Simulation summary

Crystal  Symmetry  Case  Method  DOS near E$_{F}$ (about ±0.4 eV) [states/eV per atom]
CoAlSn  Pnma  -  vdW-DF-C09  0.569
Mo3 S6 Te2 Ti1  P3m1  on the lattice of ZrMo3S6Te2  r2SCAN+D3(BJ)  0.231